VSi2 (space group P6222), interstitial Br, most stable site, Br takes a site of Si and pushes that atom out, Br next to 5 V and 9 Si, host Si displaced off the lattice sites, Br taken from HBr with release of H2 by RPBE on rescaled r²SCAN geometries (remark: not checked against measurements; the lowest interstitial has a host atom off its site, which may take a high barrier to reach; in the undisturbed crystal it would dissolve less, bind to vacancies much more strongly and perhaps move faster) → solution energy without ZPE correction 8.38 eV, solution energy including r2SCAN zero-point energy 8.39 eV